Compound; Symmetry; System; Theory; Remark; Result
cubic ordered Mg0.75Zn0.25O; Pm-3m; neutral missing O atom (v_O) (next to 4 Mg and 2 Zn), 32 atoms per supercell; PBEsol; -; "calculated widest DOS gap near the Fermi level E_F 2.039 eV; calculated ε(lowest unoccupied) − ε(highest occupied) 2.039 eV"
trigonal Cd6SSe5; P3m1; neutral missing Cd atom (v_Cd) (site 5 of 6), 36-site supercell, all Δμ = 0 relative to the elemental phases; PW91; doubtful: it includes the strain energy of another functional's geometry; formation energy E_f 3.55 eV
rhombohedral TiNiSi4 (11-20); R-3m; film thickness 5.5 Å; PBEsol; -; "nearest-neighbor distance averaged over all atoms 2.324 angstrom; slab thickness between the outermost nuclei 3.765 angstrom; shortest nearest-neighbor distance 2.255 angstrom"
orthorhombic ordered Ta0.5Nb0.5B (010); Amm2; film thickness 8.2 Å; PBEsol; -; surface energy γ 4.37 J m-2